At the HSE06+D3 level, ZrS3 (space group P21/m) (+6.75% shear strain between [001] and [010]) shows a mean nearest-neighbor separation of 2.318 Å, a minimum first-shell coordination distance d_min of Zr of 2.589 Å and a longest Zr–X distance (X = first-shell neighbor) of 2.714 Å.
At the r2SCAN meta-GGA level, intermetallic Ni8CuAg (space group P4/m) (in the Pt8CuAg lattice) shows a mean nearest-neighbor separation of 2.553 Å and an average Ni-site bond length (12 nearest neighbors) of 2.772 Å.